Computed values

GW (G₀W₀@r2SCAN) run on NaZnAsS4 (I-4, tetragonal), start: r²SCAN finished: calculated band gap = 3.89 eV
r²SCAN run on Zr8Re (001) (C2/m, monoclinic) finished: surface energy per unit area = 1.74 J/m²
PBEsol run on MgAl3GeN5 (P21) finished: bulk modulus K = 182 GPa
HSE06 run on Ra4ZrTi2SnO12 (P63mc) finished: calculated band gap = 4.27 eV
r²SCAN run on NaLiTlBi (P4/nmm, tetragonal) finished: rigidity modulus = 17 GPa, Young's modulus E = 43 GPa
HSE06 run on Ce2GeN4 (Fd-3m, cubic) finished: calculated band gap = 0.00 eV
Boltzmann transport with scattering in proportion to the density of states (r2SCAN's bands fitted to HSE06's, without spin-orbit coupling) run on Bi2Te3 (Fddd, orthorhombic), temperature: 600, bands: hse06 finished: thermopower of the undoped material at 600 K with DOS-proportional scattering = -554 μV K⁻¹
r²SCAN run on NaIO3 (Pnma, orthorhombic) finished: r2SCAN high-frequency relative permittivity = 3.21
r2SCAN+rVV10 run on Mg3HgTe4 (I-42m) finished: crystal density = 4.81 g/cm³, formation energy with respect to competing phases = 10 meV/atom, cohesive energy = 2.81 eV atom⁻¹
r2SCAN+U run on CsHf2V3O12 (R-3c, rhombohedral) finished: atomic volume = 17.0 Å³ per atom
optB88-vdW run on CsCaInS3 (Cmcm, orthorhombic) finished: enthalpy of formation = -1.46 eV atom⁻¹
Boltzmann equation in PET-MAD, on a structure that the potential relaxed and DFT didn't run on ZnBe3Te4 (P-43m, cubic), temperature: 300 finished: ratio of coherences' conductivity κC to total lattice thermal conductivity at 300 K (Boltzmann equation, machine-learned force field) = 0.83 %, fraction of the scattering of heat-carrying phonons arising from four-phonon (4ph) processes at 300 K in a Boltzmann transport calculation with a machine learning interatomic potential (MLIP) = 8.8 %, MLIP-BTE mean free path Λ50 at 50% thermal conductivity accumulation at 300 K = 204.7 nm, lattice thermal conductivity κa at 300 K (Boltzmann transport, ML potential) = 26.73 W/mK, bb component of the lattice thermal conductivity tensor at 300 K (BTE with MLIP force constants) = 26.73 W/mK, phonon thermal conductivity along the c axis at 300 K from the BTE with an ML potential = 26.73 W/mK
HSE06 run on Ca5Al2P6 (Pbam, orthorhombic) finished: HSE06-calculated scattering efficiency S of the strongest Raman band above 50 cm⁻¹ = 897.1 10⁻⁹ per cm and steradian, HSE06 differential Raman cross section per unit volume summed over all non-LO lines above 50 cm⁻¹ = 5914.2 10⁻⁹ per cm and steradian, integrated intensity of the strongest Raman mode normalized to the total spectral area, calculated with HSE06 = 15 %, highest Γ-point phonon frequency without LO–TO splitting (HSE06) = 454 cm⁻¹
Boltzmann equation in r2SCAN run on LiAl2PS2 (Pnnm, orthorhombic) finished: r2SCAN BTE coherent share of κ_lat at 300 K = 1.05 %, ratio of maximum to minimum directional lattice thermal conductivity at 300 K from the Boltzmann transport equation with the r2SCAN functional = 4.35, minimum over directions of the lattice thermal conductivity κl at 300 K from r2SCAN Boltzmann transport = 7.33 W/mK, mean relative phonon linewidth at 300 K (BTE, r2SCAN) = 0.76 %, lattice thermal conductivity (κxx + κyy + κzz)/3 at 300 K in r2SCAN = 19.8 W/mK
r²SCAN run on Sc3Os3Ge2B (P-6) finished: atomic volume = 15.1 Å³ per atom
HSE06 run on Na6PdGe2S8 (P-1, triclinic) finished: calculated direct band gap = 2.95 eV, calculated band gap with SOC = 2.92 eV
r²SCAN run on Cu7MgGe8O24 (P2/m, monoclinic), temperature: 300 (remark: without scattering by spins) finished: highest principal lattice thermal conductivity (LTC) at 300 K from an r2SCAN phonon BTE calculation = 5.08 W/mK, directionally averaged lattice thermal conductivity κl at 300 K for a monoisotopic composition (Peierls–Boltzmann equation, r2SCAN) = 2.60 W/mK, lattice contribution to the thermal conductivity along a at 300 K (Boltzmann transport, r2SCAN functional) = 1.59 W/mK, lattice thermal conductivity along the b axis at 300 K (BTE, r2SCAN) = 5.08 W/mK, κph ∥ c (300 K, BTE, r2SCAN) = 1.04 W/mK
r2SCAN+rVV10 run on KBa2Ag3Te6 (Pmmn) finished: atomic volume = 30.6 Å³ per atom
r2SCAN with the gap of HSE06, with independent particles run on GdScWO6 (Pna2_1, orthorhombic) finished: extinction coefficient k of the film at 193 nm = 1.26, n (film, λ = 193 nm) = 2.20
r²SCAN run on ordered Sn0.3Ge0.5Si0.2O2 (P2, monoclinic) finished: bulk modulus K = 235 GPa
r2SCAN+rVV10 run on AgInGeSe4 (121) (I-4, tetragonal) (remark: may be polar) finished: surface energy per unit area = 0.64 J/m²
r²SCAN run on AlS (R3m), carriers: electrons, per-atom: 0.05 finished: r2SCAN superconducting transition temperature at a doping of 0.05 electrons per atom = 8.7 K, Tc (anisotropic, r2SCAN, 0.05 e⁻/atom doping) = 9.8 K, EPC constant λ at an n-type doping level of 0.05 electrons/atom (r2SCAN) = 0.74, Allen-Dynes logarithmic average frequency ωln for n-type doping of 0.05 carriers per atom, calculated with r2SCAN = 20.6 meV
the Boltzmann equation for a metal (on r2SCAN's electron-phonon coupling, with PBEsol's spin-orbit correction) run on orthorhombic W2C finished: electron mean free path at 300 K = 3.1 nm, intrinsic (phonon-limited) resistivity ρ at 300 K = 45.88 μΩ cm, electrical resistivity of a square nanowire 8 nm wide at 300 K (r2SCAN, with any SOC correction) = 51.8 μΩ cm, Drude momentum relaxation time of electrons at 300 K in r2SCAN, with any spin-orbit coupling correction included = 5.7 fs, ρ_max/ρ_min over directions (r2SCAN, SOC-corrected where applicable) = 1.55, ρph(300 K) along the best-conducting direction (r2SCAN, SOC-corrected where applicable) = 39.65 μΩ cm; vs lab value: resistivity 76 μΩ cm (orthorhombic)
r2SCAN, from the optical spectrum run on Pd5SnGe2 (I4/mcm), wavelength: 1240, thickness: 10 finished: plasma frequency of the Drude term = 4.31 eV